r²SCAN gives TiNbVTaO8 (space group Pm) a Nb–neighbour distance averaged over the 6 closest atoms of 2.043 Å and a V–neighbour distance averaged over the 6 closest atoms of 2.031 Å.